Computed values

An O vacancy (charge +1; the missing O was bonded to 1 In, 1 Ga and 2 Zn; nearest metals Ga at 1.6 Å, Zn at 2.1 Å, In at 2.3 Å, Zn at 2.7 Å and Ga at 3.4 Å) in melt-quenched amorphous InGaZnO4 (quench rate 270 K/ps) was studied in LAK on r2SCAN geometries (remark: not checked against measurements; a learned potential made the glass; the structure isn't a minimum in HSE06; this form is never the stable one in HSE06), where its standard deviation of the full EPR spectrum due to In, Ga and H hyperfine splittings equals 69.4 mT, its standard deviation σ of the entire In, Ga and H hyperfine pattern in ESR after removing the nucleus with the largest contribution equals 3.9 mT and its spin participation number divided by the number of atoms in the cell (N ≈ 170) equals 0.044.